a mean-field microkinetic model on rev-vdW-DF2 (worse than guessing on published processes) run on molybdenum thermal ALD on Mo(111) with Mo((CH3)3CN)2(N(CH3)2)2 in the first half-cycle and SiH4 in the second, doses: 10 Pa for 2 s then 100 Pa for 10 s, with 5 s purges (remark: this model missed its lab check; the model has no sink for the precursor's carbon, so any that stays limits growth; no growth of Mo, with solid Si3N4 favoured; that may be false, as this functional puts deposition too far uphill) finished: net Mo growth per cycle (100 °C) = 0.00 atoms/nm², net Mo growth per cycle (200 °C) = 0.0056 atoms/nm²